Simulation summary

According to HISS, a Si vacancy near the interface of SiO2 on 4H-SiC(1-100) (3.7 Å into the 4H-SiC from interface 1, at a site bonded to 4 C) (remark: one site in one model; a metastable level in HSE06; the defect moves or rebonds away from this site; the same calculation in HSE06 missed its lab check) has a defect level (+1/-1) above E_V of 4H-SiC of 2.17 eV.